Computed values

Within r2SCAN, CaIr2P in I41/amd is found to have a volume of 17 Å³ per atom.
Within r2SCAN, Pd9ZnIn2 intermetallic in P4/mmm is found to have a volume of 16 Å³ per atom.